Formula & Space group & Case & Method & Remark & Result \\
\hline
clean Pt(111) & - & one impact of a neutral 6.8 eV Xe atom, impact at 30° to the surface normal on a slab at 0 K, incoming line at perpendicular distances of 1.27 and 1.59 Å from two uppermost Pt atoms, depth positive below the highest host atom and negative above & r²SCAN molecular dynamics & one trajectory, not a mean & E_kin,slab(t = 120.9 fs) 2.34 eV; E_kin,slab(t = 156.9 fs) 1.90 eV; E_kin,slab(t = 192.9 fs) 1.69 eV; E_kin,slab(t = 228.9 fs) 1.57 eV; E_kin,slab(t = 300.9 fs) 1.67 eV; E_kin,slab(t = 336.9 fs) 2.13 eV \\
gas-phase reaction Si(NHMe)(NMe2)3 → SiH(NMe2)3 + HN=CH2 & - & - & transition-state theory on ωB97M-V//PBE0-D3(BJ) & not checked against measurements & log10 k∞ (s⁻¹) at 200 °C -24.7; log10 k∞ (s⁻¹) at 300 °C -18.2; log10 k∞ (s⁻¹) at 400 °C -13.7 \\
loss of one I atom from adsorbed AlI2 to the Al/Sc-terminated Al3Sc(111) surface, leaving AlI* and I* & - & - & harmonic transition-state theory on RPBE//rev-vdW-DF2 & - & base-10 logarithm of the forward reaction rate constant in s⁻¹ at 200 °C 13.0; base-10 logarithm of the forward reaction rate constant in s⁻¹ at 300 °C 13.0; base-10 logarithm of the forward reaction rate constant in s⁻¹ at 400 °C 12.9; log10(k_rev/s⁻¹) at 300 °C, per site at unit coverages 9.8 \\
unsupported 5-cation-layer (111) slab cleaved from ferroelectric o-Hf0.5Zr0.5O2 (Pca21) & - & P along c, Hf and Zr ordered on alternate planes, F⁻ adsorption on the positive side and F-for-O substitution on the negative side, 2 of each per 45 Å² & r²SCAN+rVV10 & not checked against measurements; it may have no barrier to the lower form; only metastable & ECoN in cation layer 1 (numbered from the positive face of the polarization) 6.0; ECoN in cation layer 2 (numbered from the positive face of the polarization) 6.8; ECoN in cation layer 3 (numbered from the positive face of the polarization) 6.9; ECoN in cation layer 4 (numbered from the positive face of the polarization) 6.5; ECoN in cation layer 5 (numbered from the positive face of the polarization) 5.9 \\
clean Ru(0001) & - & reaction Ru(tmm)(CO)3 → C7H5O3Ru* + H* (by C-H scission; Ru(tmm)(CO)3 = tricarbonyl(trimethylenemethane)ruthenium) at a full inhibitor layer of 1,3-dimethylimidazol-2-ylidene (bound by IMe → C5H7N2* + ½ H2; 3.8 per nm²), 1.57 nm² supercell, gas pressure 10 Pa & transition-state theory on rev-vdW-DF2//r²SCAN+rVV10 & not checked against measurements; from a constrained structure, not a true saddle; the final products' energy is unknown; with estimated vibrations & log10(net TOF / s⁻¹) at 150 °C, without competing reactions -45.9; log10(net TOF / s⁻¹) at 250 °C, without competing reactions -37.3; log10(net TOF / s⁻¹) at 350 °C, without competing reactions -31.5 \\
SiO2 & P3121, no. 152 & α-quartz phase, tensile loading in the [10-10] direction, remaining stresses relaxed to zero & RPBE & the same calculation in r2SCAN missed its lab check; another distortion may set in much earlier; the crystal gives way abruptly & ideal strength in tension (first peak of the true stress vs. strain curve) 53.8 GPa \\
loss of one H atom from adsorbed BHN(CH3)2 to the Mo(111) surface, leaving BN(CH3)2* and H* & - & - & harmonic transition-state theory on RPBE//rev-vdW-DF2 & - & base-10 logarithm of the forward reaction rate constant in s⁻¹ at 200 °C 11.5; base-10 logarithm of the forward reaction rate constant in s⁻¹ at 300 °C 11.8; base-10 logarithm of the forward reaction rate constant in s⁻¹ at 400 °C 12.0; log10(k_rev/s⁻¹) at 300 °C, per site at unit coverages 9.6 \\
rutile TiO2 with 1 Ti replaced by Zr in a supercell of 8 formula units & - & film orientation: (101), in-plane lattice: clamped to RuO2, space group: P-1, axes: ideal rutile cell & PBEsol on r²SCAN+rVV10 geometries & this method missed its lab check; for one orientation of the dopants & electronic dielectric constant along a 7.18; high-frequency dielectric constant along b 6.92; ε^∞_cc 8.16 \\
aqueous cleavage of the Si-Si bond of Si(SiH3)(PH2)(OH)-SiH3 (a cluster model of silicon with phosphorus) by HF2⁻ & - & 3 additional explicit water molecules, 1 M etchant, associative mechanism & DLPNO-CCSD(T)/CBS//B3LYP-D4 plus ωB97M-V/SMD solvation & this method missed its lab check & Gibbs energy of activation at 25 °C taken as the largest increase from the reactants or any preceding minimum 80.9 kJ/mol; lg(k/s⁻¹) per bond from Eyring theory at 25 °C and c(etchant) = 1 mol/L -1.4 \\
Mo monomer on Ta(110) with a quarter of the first-layer atoms replaced by Ga & - & - & r²SCAN+rVV10 & the added element's arrangement is assumed & d_min(adatom–Ta) at the lowest-energy adsorption site 2.45 Å; height above the topmost atom of the clean surface at the most stable adsorption site 1.35 Å; Bader charge at the preferred adsorption site -0.46 e; magnitude of the adatom's Hirshfeld magnetic moment (spin only) at the lowest-energy site 0.00 Bohr magnetons \\
polar orthorhombic (Pca21) HfO2 with Al on 6.25% of the cation sites and compensating vacancies on 1.56% of the O sites & - & (111) film at +1% biaxial strain, one quasi-random Hf30Al2O63 cell, uniform polarization reversal with oxygen crossing the cation planes, through Pbcm & LDA & the same calculation in r2SCAN+rVV10 missed its lab check; real films switch at far lower fields & intrinsic switching field from the maximum slope of the energy path, forward 18.9 MV/cm; homogeneous-switching coercive field from the path's steepest slope, backward 19.0 MV/cm \\
diamond-cubic Ge & - & chromium at an interstitial site (Cr(i)), Δμi = 0 for all elements, relative to the elemental phases & r²SCAN with HSE06 band edges & an unsure finite-size correction; a lower state may be missing; not checked against measurements & defect formation enthalpy with the Fermi energy at midgap 2.14 eV; preferred defect charge q with the electron chemical potential at mid-gap 1 e \\
bare TiN(100) & - & reaction [CH3O]* + RuCp2 → C5H5* + [CH3O]Ru(C5H5)* (RuCp2 = bis(cyclopentadienyl)ruthenium) at a full inhibitor layer of trimethoxy(propyl)silane (bound by Si(nPr)(OMe)3 → SiC5H13O2* + CH3O*; 1.7 per nm²), less one molecule per cell,, 1.78 nm² cell, gas at 10 Pa & transition-state theory on rev-vdW-DF2//r²SCAN+rVV10 & not checked against measurements; from a constrained structure, not a true saddle; the constraint may raise the top; with estimated vibrations & log10 of the forward rate constant from the adsorbed state (s⁻¹) at 250 °C -22.0 \\
gaseous Hf(acac)3(OiPr) & - & from the crystal with space group Pna21, 4 formula units per primitive cell, hypothetical packing copied from the Zr analogue & rev-vdW-DF2 & - & net dipole moment 2.64 D; average Hf-O bond distance 2.133 Å \\
adsorbed Ta(CH3OH)(CH3O)2N species on the N-terminated (10-11) facet of ε-phase TaN & - & - & rev-vdW-DF2 & this method missed its lab check & E_f [Ta(s)/CH4(g)/H2O(g)/NH3(g)/H2(g) references] -2.67 eV \\
LuAuIn & P-62m & r2SCAN structure & r²SCAN+SOC + Boltzmann transport with a constant mean free path & not checked against measurements & orbital magnetoresistance with the field perpendicular to the current (three-axis average, field × mean free path = 100 T nm) 1.6 %; orbital magnetoresistance with the field perpendicular to the current (three-axis average, field × mean free path = 1000 T nm) 35 %; orbital magnetoresistance with field parallel to current (average of three axes, B times mean free path = 100 T nm) 0.53 %; orbital magnetoresistance with field parallel to current (average of three axes, B times mean free path = 1000 T nm) 13 % \\